rhombohedral LaCeTiAlO6 [R3, no. 146] by DFT (PBEsol) (remark: doubtful) → density of states within about 0.4 eV of the Fermi energy 0.844 states/eV per atom